DFT results

We ran r2SCAN on Ti2CuAl3 (P6_3/mmc) and found that its formation energy is -0.4 eV per atom. When CaRuO4 (I4_1/amd) is calculated with r2SCAN, the formation energy is -1.8 eV per atom. When MnFeCo (P-3m1) is calculated with r2SCAN, the formation energy is 0.0 eV per atom. When BiRuO4 (Cmcm) is calculated with HSE06, the formation energy is -1.0 eV per atom.